DFT results

LiMg₂Ni₃H₉ (P3̄m1, no. 164) | LAK (remark: doubtful: it includes the strain energy of another functional's geometry) | formation energy referenced to the Pm3̄m phases of LiNiH₃ and MgNiH₃ -19.81 meV per atom